{"formula": "BiSb3Ge2O10", "sg": "P1", "xc": "r²SCAN", "volumetric mass density [g/cm^3]": 6.268, "nearest-neighbor distance averaged over all atoms [angstrom]": 1.887, "unit-cell parameter a [angstrom]": 5.210, "cell parameter along the b axis [angstrom]": 5.492, "c-axis length [angstrom]": 8.557, "mean interatomic distance between bismuth and its 6 nearest neighbouring atoms [angstrom]": 2.385}
{"formula": "K2FeNiCl6", "sg": "C2", "xc": "GGA-PBEsol", "volumetric mass density [g/cm^3]": 2.567, "nearest-neighbor distance averaged over all atoms [angstrom]": 2.387, "cell parameter along the b axis [angstrom]": 8.997, "c-axis length [angstrom]": 4.991, "cell angle beta (conventional cell) [degrees]": 92.90, "mean interatomic distance between iron and its 4 nearest neighbouring atoms [angstrom]": 2.223}
{"formula": "AgNi3PdSn", "sg": "R3m", "xc": "r²SCAN", "volumetric mass density [g/cm^3]": 9.904, "nearest-neighbor distance averaged over all atoms [angstrom]": 2.553, "unit-cell parameter a [angstrom]": 4.760, "c-axis length [angstrom]": 13.05, "mean interatomic distance between nickel and its 6 nearest neighbouring atoms [angstrom]": 2.444, "mean interatomic distance between palladium and its 6 nearest neighbouring atoms [angstrom]": 2.573}
{"formula": "Pt2AuCu3Pd2", "sg": "Fmmm", "xc": "r²SCAN", "volumetric mass density [g/cm^3]": 14.44, "nearest-neighbor distance averaged over all atoms [angstrom]": 2.705, "unit-cell parameter a [angstrom]": 7.541, "cell parameter along the b axis [angstrom]": 7.759, "c-axis length [angstrom]": 7.788, "mean interatomic distance between copper and its 12 nearest neighbouring atoms [angstrom]": 2.721}
{"formula": "CuRu2PtZn", "sg": "C2/c", "xc": "r²SCAN", "volumetric mass density [g/cm^3]": 12.86, "nearest-neighbor distance averaged over all atoms [angstrom]": 2.582, "unit-cell parameter a [angstrom]": 4.613, "cell parameter along the b axis [angstrom]": 13.35, "c-axis length [angstrom]": 4.755, "cell angle beta (conventional cell) [degrees]": 111.8}
{"formula": "Cd4AtCl7", "sg": "P1", "xc": "GGA-PBEsol", "volumetric mass density [g/cm^3]": 3.734, "nearest-neighbor distance averaged over all atoms [angstrom]": 2.498, "unit-cell parameter a [angstrom]": 6.885, "cell parameter along the b axis [angstrom]": 7.134, "c-axis length [angstrom]": 8.506, "mean interatomic distance between astatine and its 2 nearest neighbouring atoms [angstrom]": 2.817}
{"formula": "LiAgScAlSe4", "sg": "I-4", "xc": "GGA-PBEsol", "volumetric mass density [g/cm^3]": 4.216, "nearest-neighbor distance averaged over all atoms [angstrom]": 2.461, "unit-cell parameter a [angstrom]": 5.900, "c-axis length [angstrom]": 11.37, "mean interatomic distance between aluminum and its 4 nearest neighbouring atoms [angstrom]": 2.396, "mean interatomic distance between scandium and its 4 nearest neighbouring atoms [angstrom]": 2.559}
{"formula": "Ba5SrTa2N6", "sg": "Amm2", "xc": "HSE", "volumetric mass density [g/cm^3]": 6.375, "nearest-neighbor distance averaged over all atoms [angstrom]": 2.289, "unit-cell parameter a [angstrom]": 5.865, "cell parameter along the b axis [angstrom]": 9.376, "c-axis length [angstrom]": 11.56, "mean interatomic distance between strontium and its 4 nearest neighbouring atoms [angstrom]": 2.887}